NiAu2Ga6 (P-3m1) by DFT (r2SCAN) -> density 9.20 g/cc, decomposition energy (negative if stable) 17 meV per atom, cohesive energy (E_coh) 3.41 eV atom⁻¹, density of states at the Fermi level 0.30 per eV per atom
orthorhombic lithium amide (LiNH2) (P21212) by vdW-DF3-opt2 -> E_form -0.55 eV atom⁻¹; vs experiment: LiNH2 (I-4): formation enthalpy -179.5 kJ/mol (single crystal, 298 K)
trigonal LiAsTeO6 (P312) by hybrid DFT (HSE06) -> calculated Eg (direct) 4.95 eV, calculated electronic band gap Eg with SOC included 4.73 eV
Mg3BN3 (P63/mmc), (21-30) surface by r2SCAN+rVV10 -> surface energy per unit area 1.36 J m⁻²